Computed values

DFT-r2SCAN predicts that the Al-S pair (Al on Cu's site and S on Cu's site) in Cu (Fm-3m) (108-site supercell, 5.13 Å apart, on lattice sites 5.05 Å apart, sharing 1 host neighbour) has a shortest S-Cu distance of 2.51 Å and a displacement of S off the lattice site of 0.07 Å.